Calculated properties

* steedeite (NaMn₂H₂Si₃BO₁₁), (011̄) slab, O-terminated, with H (out of HO), O, H, O (out of HO) and SiO beneath: r²SCAN+U magnetic moment within the atomic spheres of the uppermost Mn atoms 4.09 μ_B
* (001)-oriented Sr₂ScCrAsO₃ surface [P4/nmm, #129], O-terminated, with Sr beneath: r²SCAN magnetic moment within the atomic spheres of the uppermost Cr atoms 3.11 μ_B
* (201̄)-oriented V₅Se₄ surface [C2/m, #12], Se-terminated, with V beneath: r²SCAN magnetic moment within the atomic spheres of the uppermost V atoms 1.78 μ_B
* (010)-oriented BaFe₂(P₂O₇)F₂ surface [Pmmn, #59], terminated by a half-occupied layer of Fe, with O beneath: r²SCAN+U magnetic moment within the atomic spheres of the uppermost Fe atoms 3.33 μ_B